r2SCAN+rVV10 run on Pd2BiTe2 (P63/mmc), neutral Te monovacancy finished: change in total cell magnetization due to one vacancy = 0.00 Bohr magnetons
r2SCAN run on La2O5C (C2/c), neutral La monovacancy finished: change in total cell magnetization due to one vacancy = 1 Bohr magnetons
r2SCAN run on MoSc2Ba3O9 (P-3m1), neutral O monovacancy (remark: unsure) finished: change in total cell magnetization due to one vacancy = 0.00 Bohr magnetons
r2SCAN run on Mn24Al5 (I-43m), neutral Mn vacancy finished: change in total cell magnetization due to one vacancy = 1.86 Bohr magnetons